Simulation summary

Formula & Symmetry & Case & Method & Remark & Result \\
\hline
Ti$_{2}$V$_{3}$C$_{4}$ & C2/m, #12 & tungsten at the vanadium position (5-fold site), substituted fraction x = 1/9 & PBEsol & - & N(E) within ~0.4 eV of E$_{F}$ 0.412 states/eV per atom \\
Co$_{2}$NiAg & P4mm, #99 & (110) face, 5.5 Å thick film & PBEsol & - & average nearest-neighbor distance 2.406 Å; height difference between the highest and lowest nuclei in the film 4.096 Å; minimum atomic pair distance r$_{min}$ 2.289 Å \\
CoNiAs & F$\bar{4}$3m, #216 & manganese at the cobalt position, substituted fraction x = 1/8 & r2SCAN & - & substitution energy E$_{sub}$ 0.4 eV \\
PbCd$_{3}$Se$_{2}$S$_{2}$ & Cm, #8 & - & optB86b-vdW & doubtful: it includes the strain energy of another functional's geometry & enthalpy of formation -0.6 eV per atom \\
ScInAl$_{2}$N$_{4}$ & P3m1, #156 & neutral nitrogen monovacancy (next to 3 Al and 1 In), supercell of 32 atoms & TPSS & doubtful & total magnetization of the cell 0.242 μ_B; maximum atom-resolved spin moment 0.013 μ_B \\
Os$_{4}$Ga & I4/m, #87 & - & PBEsol+SOC & - & N(E) within ~0.4 eV of E$_{F}$ 0.938 states/eV per atom \\
Fe$_{4}$Al$_{3}$Ge & P4/mmm, #123 & - & r2SCAN & doubtful & total magnetization of the cell 7.169 μ_B \\
Cs$_{2}$TeI$_{4}$ & I4/mmm, #139 & (101) face, 6.4 Å thick film & PBEsol & - & calculated E$_{gap}$ 1.7 eV \\
Li$_{3}$NbO$_{4}$ (lithium orthoniobate) & I4/mmm, #139 & (100) face, 4.1 Å thick film & HSE06 & - & E$_{vac}$ − E$_{CBM}$ 1.8 eV \\
In6P5As & P-4m2 & C substituting for P (site 2 of 3), 1 in 10 & MACE-MPA-0 (machine-learned potential) & - & substitution energy E$_{sub}$ 2.9 eV \\
CaNiSi$_{3}$ & I4mm, #107 & neutral nickel-on-calcium antisite, supercell of 25 atoms & v2-sregTM & - & N(E) within ~0.4 eV of E$_{F}$ 0.335 states/eV per atom \\
Bi$_{2}$Ge$_{3}$O$_{9}$ & P6$_{3}$/m, #176 & iridium at the germanium position, substituted fraction x = 1/6 & PBEsol & doubtful: two programs disagree under PBEsol & substitution energy E$_{sub}$ 4.9 eV \\
Hf3CoGe2 & Pnma & (100) surface, 15.8 Å film & r2SCAN+rVV10 & - & N(E) within ~0.2 eV of E$_{F}$ 0.630 states/eV per atom \\
RhAgTe$_{4}$ & P2/m, #10 & antimony at the silver position, substituted fraction x = 1/4 & r2SCAN & - & a 5.362 Å; lattice constant b 4.074 Å; lattice constant c 7.436 Å; average distance from the dopant site to its 6 nearest neighbors 2.968 Å; ΔV/V (per-atom volumes) -0.246 % \\
Fe$_{4}$Co$_{3}$ & R$\bar{3}$m, #166 & (0001) face, 11.3 Å thick film & HSEsol & - & calculated E$_{gap}$ 0.0 eV \\
YIrPtSi$_{2}$ & P4/nmm, #129 & (100) face, 6.1 Å thick film & PBEsol & - & E$_{vac}$ − E$_{F}$ 4.4 eV \\
HfCuGe$_{2}$ & P4/nmm, #129 & (100) face, 7.5 Å thick film & HISS+SOC & - & E$_{vac}$ − E$_{F}$ 4.5 eV \\
NiAs-type cobalt monoantimonide & P6$_{3}$/mmc, #194 & gallium at the antimony position, substituted fraction x = 1/16 & r2SCAN & - & N(E) within ~0.4 eV of E$_{F}$ 0.680 states/eV per atom \\
Zn$_{2}$CdS$_{3}$ & Cmc2$_{1}$, #36 & (110) face, 11.7 Å thick film & LDA & - & IP 6.1 eV \\
Mn$_{2}$FeCo & R3m, #160 & (11$\bar{2}$0) face, 4.9 Å thick film & PBEsol & doubtful & E$_{surf}$ 3.2 J/m² \\
SnSi$_{5}$Ge$_{6}$ & P2, #3 & arsenic at the germanium position (next to 3 Si and 1 Sn), substituted fraction x = 1/12 & PBEsol & doubtful & substitution energy E$_{sub}$ 0.4 eV \\
Cu$_{2}$AsSe$_{2}$S & Cmc2$_{1}$, #36 & - & r2SCAN & - & enthalpy of formation -0.2 eV per atom \\
Ca$_{3}$Pt$_{4}$Si$_{2}$ & C2/m, #12 & - & r2SCAN+SOC & - & enthalpy of formation -1.0 eV per atom \\
Ba$_{2}$ZrPdO$_{6}$ & Fm$\bar{3}$m, #225 & vanadium at the zirconium position, substituted fraction x = 1/4 & mBJ & doubtful: the moment doesn't fit the electron count, so bands are partly filled on this k-mesh & total magnetization of the cell 0.764 μ_B; maximum atom-resolved spin moment 0.246 μ_B \\
AlB2-type magnesium diboride & P6/mmm, #191 & silver at the magnesium position, substituted fraction x = 1/24 & PBEsol & doubtful & substitution energy E$_{sub}$ 1.9 eV \\
Ta$_{2}$CSeTe & P3m1, #156 & - & PET-OMAD-S (machine-learned potential) & doubtful: it includes the strain energy of another functional's geometry & enthalpy of formation -0.7 eV per atom \\
BaAu$_{2}$AlSn & P4/nmm, #129 & neutral tin-on-gold antisite (4-fold site), 30-atom cell, chemical potentials of the pure elements & r2SCAN & - & E$_{form}$ 0.5 eV \\
CaMgSn & P4/nmm, #129 & germanium at the tin position, substituted fraction x = 1/8 & vdW-DF2 & doubtful: it includes the strain energy of another functional's geometry & substitution energy E$_{sub}$ -0.1 eV \\
A7 antimony & - & yttrium substitutional, 6.25% Y-doped & rSCAN & - & N(E) within ~0.4 eV of E$_{F}$ 0.152 states/eV per atom \\
Heusler TiPd$_{2}$Al & - & - & HSE06 & - & N(E) within ~0.2 eV of E$_{F}$ 0.640 states/eV per atom; average v$_{F}$ 4.305 10⁵ m/s \\
CoSn$_{4}$ & Ccce, #68 & (010) face, 5.7 Å thick film & r2SCAN & doubtful: this method may have relaxed the cell to another structure than the given one & E$_{surf}$ 0.6 J/m² \\
Mg$_{2}$Pb$_{2}$SnS$_{5}$ & R3m, #160 & (11$\bar{2}$0) face, 3.9 Å thick film & HISS & - & IP 5.8 eV \\